substitutional Ga at the Ni site 4.0 Å below the Ni/Si-terminated NiSi(111) surface, axes b < a < c by rev-vdW-DF2 (remark: this method missed its lab check on pure metals) → substitution energy (Ga taken from gaseous GaH3 minus 3/2 H2, Ni returned to ferromagnetic solid Ni) 0.84 eV
O-site F in free-standing SnO single layer by DFT-HSE06 (remark: the defect holds the carrier little better than the perfect sheet does; such values missed their lab check) → transition level above valence band (-1/-2) 4.07 eV, transition level below conduction band (-1/-2) -0.08 eV, transition level relative to the vacuum level (-1/-2) -2.03 eV
O* adlayer on Si-terminated ZrSi₂(021) (cell axes c < a < b), 0.92 nm² cell by rev-vdW-DF2 (remark: not checked against measurements) → mean formation energy per adsorbate (1.1 per nm², against O2(g)) -3.94 eV, mean formation energy per adsorbate (4.4 per nm², against O2(g)) -3.81 eV
a-InZnO (In:Zn = 2:1), O atom (bonded to 3 In and 1 Zn; 2.75 Å from the defect) at an O vacancy holding one H (charge -1; as H on metal; the missing O was bonded to 3 In and 1 Zn; nearest metals Zn at 1.8 Å, In at 1.8 Å, In at 2.2 Å, Zn at 2.9 Å and In at 3.2 Å) by DFT-r2SCAN (remark: such values missed their lab check; a learned potential made the glass; it may ionize in a larger cell; metals trap two of the electrons, and in HSE06 such forms are almost never as stable as charge +1) → quadrupole coupling C_Q of ¹⁷O -1.83 MHz, field-gradient asymmetry η 0.71
OH-terminated amorphous Ta₂O₅ (4.7 OH nm⁻²), reaction C5H7O2* + H2O → Hacac + OH* at a full inhibitor layer of acetylacetone (enol) (bound by Hacac + OH* → C5H7O2* + H2O; 3.1 per nm²), 1.27 nm² cell, gas at 10 Pa by transition-state theory on optB88-vdW//r2SCAN+rVV10 (remark: r2SCAN+rVV10 missed its lab check on layers' densities and losses; one patch of a glass that a learned potential made; the slab has a lower form; the top comes before the co-reactant splits; with estimated vibrations) → Arrhenius activation energy of the reaction from the adsorbed state (250 °C) 0.46 eV, log10 of the rate constant of the reaction from the adsorbed state in s⁻¹ (250 °C) 7.6, log10 of the reverse rate constant in s⁻¹ (250 °C) 9.8, log10 of the reaction probability per collision (250 °C) -8.0
H2 adsorbed on AlN(0001), with NH2 on three in four of the top Al atoms and NH3 on the rest, coverage 1.00 per nm², intact by r2SCAN+rVV10 (remark: not checked against measurements; the slab has an unscreened polarization field) → adsorption energy (negative if bound) -0.06 eV
a-GaZnO (Ga:Zn = 2:1), O atom (bonded to 3 Ga; to 2 Ga and 1 Zn without the defect; 1.63 Å from the defect) at an O vacancy (charge +2; the missing O was bonded to 3 Ga; nearest metals Ga at 2.0 Å, Ga at 2.2 Å, Ga at 2.4 Å, Zn at 3.1 Å and Ga at 3.1 Å) by HSE06 on r2SCAN geometries (remark: such values missed their lab check; a learned potential made the glass) → quadrupole coupling C_Q of ¹⁷O 6.68 MHz
the product complex of the gas-phase protolysis Ir(CH2CHCH2)(CO)3 + CH3OH → Ir(CH3O)(CO)3 + CH3CHCH2, singlet by ωB97M-V//ωB97X-D3(BJ) (remark: not checked against measurements) → enthalpy at 298 K relative to the separated reactants -11.9 kJ/mol